HSE12s gives ordered ScZrFeSi$_{1.5}$Ge$_{0.5}$ (Cm) a calculated band gap E$_g$ of 0.00 eV.
DFT (r2SCAN) predicts that intermetallic Mg$_5$Zn$_4$(100) surface (I4/mmm) (17.5 Å film) has a calculated band gap E$_g$ of 0.00 eV.
hybrid DFT (HSE06) gives BaZn2Al2Ga3 (Cm) a calculated band gap E$_g$ of 0.00 eV.
hybrid DFT (HSE06) gives intermetallic Fe$_2$AgAl$_3$ (P4/mmm) a calculated band gap E$_g$ of 0.00 eV.
hybrid DFT (HSE06) gives the (10-10) face of PbSe (lead selenide) (P6$_3$/mmc) (10.9 Å film) a calculated band gap E$_g$ of 0.66 eV. Experimentally, bulk PbSe (cubic, Fm-3m) has a band gap of 0.27 eV (300 K).
HSE12s gives ScHf$_5$C$_6$ (scandium hafnium carbide) (C2/m) a calculated band gap E$_g$ of 0.00 eV.
DFT (r2SCAN) gives ordered InAs$_{0.125}$P$_{0.25}$Sb$_{0.625}$ (Cm) a calculated band gap E$_g$ of 0.00 eV.
DFT-LDA predicts that Mg$_2$Pt$_5$As$_2$ (magnesium platinum arsenide) (P4/mmm) has a calculated band gap E$_g$ of 0.00 eV.